Crystal  Space group  System  Functional  Remark  Result  lab value
La2Lu2N3F3  Pm, no. 6  -  DFT (PBEsol)  -  theoretical direct gap Eg,dir 1.965 eV  -
K2NaCl3  I4/mmm, no. 139  under biaxial strain of -3% in the (001) plane  DFT (PBE)  -  electron effective mass m* 0.44 m₀  -
KNaO  F-43m, no. 216  at 15 GPa  HSE06@PBE  -  theoretical direct gap Eg,dir 4.696 eV  -
Nb3Co8NiGa4  Pm-3m, no. 221  -  DFT (PBE)  -  E_f -0.24 eV per atom  -
Co10B4CTe  I422, no. 97  under biaxial strain of -3% in the (001) plane  DFT (PBE)  -  DOS near EF (about ±0.4 eV) 0.963 states/eV per atom; spin polarization near the Fermi level -17.93 %; largest on-site spin moment 0.295 μ_B; average in-plane normal stress (+ tensile, − compressive) -12.17 GPa  -
WNbS2Se2  P3m1, no. 156  -  TPSS  -  DOS(EF) 0.484 states/eV per atom  -
CdI2-type HfS2  -  under biaxial strain of -1% in the (0001) plane  DFT-LDA  -  volume per atom 20.3 Å³/atom  -
Hf3NbSi8  C222, no. 21  -  PET-OMat-S (machine-learned potential)  -  frequency of the lowest Γ-point optical mode (negative values denote imaginary frequencies) 115.2 cm^-1  -
CaZn2P2  P-3m1, no. 164  -  SCAN  -  hole eff. mass (directional harmonic avg.) 0.241 m₀  -
LiVF4  I41md, no. 109  +3.6% biaxial (100) strain at constant perpendicular cell length  DFT (PBEsol)  -  mean NN distance 1.933 Å; distance from fluorine to the closest atom in its first coordination shell 1.891 Å; longest F bond length in the first coordination shell 2.420 Å  -
Y2InN3  P-3m1, no. 164  -  DFT-LDA  -  Hill shear modulus 102.0 GPa; Hill-averaged Young's modulus 258.7 GPa; C11 350.1 GPa; C12 115.1 GPa; C13 102.6 GPa  -
Sc5N4P  C2/m, no. 12  -  PET-OMAD-S (machine-learned potential)  -  K0 148 GPa  -
t-HfO2  -  -  DFT (PBE)  -  E_f -3.41 eV per atom  HfO2 (monoclinic, P21/c): formation enthalpy = -1144.7 kJ/mol (298 K)
Cu2InAlO4  C2/m, no. 12  -  mBJ  -  theoretical direct gap Eg,dir 1.256 eV  -
WSeTe  -  atomically thin sheet, in the unit cell of ZrSeTe  DFT-LDA  doubtful  electron affinity (EA) 5.23 eV  -
alpha-Sn  -  -  rev-vdW-DF2  -  νH 0.274; HV (empirical estimate) 3.066 GPa; longitudinal sound speed in the polycrystalline material 3.454 km/s; vt (polycrystal) 1.929 km/s; Debye temperature from elastic constants 193.4 K  Debye temperature = 210 K (gray); Sn (I41/amd): Poisson's ratio = 0.33 (293 K, annealed), longitudinal speed of sound = 3320 m/s (298 K, rolled), transverse speed of sound = 1.67 km/s (298 K); Sn (phase not stated): Knoop hardness = 7.1 kgf/mm² (polycrystal, 100 g load)
AuCuSn2  Pnnm, no. 58  -2% uniaxial deformation along [010]  RPBE  -  DOS near EF (about ±0.2 eV) 0.311 states/eV per atom  -
L10 FePd  -  spin polarisation off  WC  -  DOS near EF (about ±0.4 eV) 2.170 states/eV per atom  -
SnBr2  -  atomically thin sheet  MS2  -  VBM depth below vacuum 6.47 eV  -
GeSi5C6  P3m1, no. 156  in the unit cell of SnSi5C6  HSE06@PBE  -  theoretical direct gap Eg,dir 4.111 eV  -
4H-SiC  P63mc  -1.6% uniaxial strain along [0001]  GFN1-xTB (tight binding)  -  frequency of the lowest Γ-point optical mode (negative values denote imaginary frequencies) 166.3 cm^-1  -
Pt3Pd2Ni3Si4  Pm, no. 6  -  MACE-MPA-0 (machine-learned potential)  -  K0 184 GPa  -
chalcopyrite MgSiN2  -  -1% uniaxial deformation along [001]  DFT (PBEsol)  -  avg. transverse strain εT 0.383 %  -
GeTi3O8  Pmmm, no. 47  -  revPBE  doubtful: it includes the strain energy of another functional's geometry  E_f -2.46 eV per atom  -
TiGeN2O  Cc  -  GLLB-SC  -  hole eff. mass (directional harmonic avg.) 2.350 m₀  -
Nb  Im-3m  -  GFN1-xTB (tight binding)  -  longitudinal sound speed in the polycrystalline material 4.262 km/s; vt (polycrystal) 2.107 km/s; Debye temperature from elastic constants 263.4 K  longitudinal speed of sound = 5100 m/s, or 5.1 km/s (bcc, 293 K), transverse speed of sound = 2092 m/s (293 K), Debye temperature = 277 K (calorimetric, low-temperature specific heat)
EuMg2Bi2  P-3m1, no. 164  -  DFT (PBEsol)  -  largest on-site spin moment 6.635 μ_B  -
Ru2Ge  P63/mmc  at 4.5 GPa  DFT (PBEsol)  -  volume per atom 13.5 Å³/atom  -
WMoN2  Cc  -  DFT (PBE)  -  DOS near EF (about ±0.4 eV) 0.389 states/eV per atom  -
YSc4GaN6  Cm, no. 8  -  DFT (PBEsol)  -  volume per atom 11.5 Å³/atom  -
nickeline (NiAs)  P63/mmc  -  DFT (r2SCAN)  -  E_f -0.31 eV per atom  formation enthalpy = -72 kJ/mol (hexagonal, 298 K)
ZrN  P63/mmc  +3% biaxial strain in the (0001) plane  revPBE  -  DOS near EF (about ±0.2 eV) 0.248 states/eV per atom  -